Calculated properties

Calculations on a Br atom (in BrSi; bonded to Si) of reacted SiBr4 (split into BrSi (on Mo) and 3 × Br (on Mo)) on adsorbate-free Mo(110) (coverage 0.89 per nm²) with r²SCAN ΔSCF on r²SCAN+rVV10 geometries (remark: not checked against measurements; other products may be lower) yield a Br 3d5/2 BE shift, initial-state part (adsorbate-free surface WF added, reference: Br bonded to Si in gas-phase SiBr4) of -0.62 eV.